First-principles data

With r2SCAN+rVV10, we obtain for Rb2NdErTe4 [P2/m] an average volume per atom of 37.5 Å³/atom.
Calculations on LiTl2GdCl6 [P-1] with r2SCAN+rVV10 yield an average volume per atom of 26.4 Å³/atom.
Calculations on NaEuSiO<sub>4</sub> [Pnma, No. 62] with DFT (r2SCAN) yield an average volume per atom of 13.6 Å³/atom.
Calculations on C<sub>7</sub>H<sub>5</sub>N<sub>3</sub>O [P2<sub>1</sub>/c, No. 14] with r2SCAN+rVV10 yield an average volume per atom of 10.0 Å³/atom.
Calculations on TaWMo<sub>2</sub> [P4/mmm, No. 123] with DFT (r2SCAN) yield an average volume per atom of 16.2 Å³/atom.
With r2SCAN+rVV10, we obtain for CsAgYBr<sub>6</sub> [C2, No. 5] an average volume per atom of 38.7 Å³/atom.
With DFT (r2SCAN), we obtain for Ba<sub>3</sub>Pd<sub>4</sub>Ga<sub>4</sub> [I-43m, No. 217] an average volume per atom of 23.6 Å³/atom.
Calculations on AuSbSe [Pc, No. 7] with r2SCAN+rVV10 yield an average volume per atom of 26.0 Å³/atom.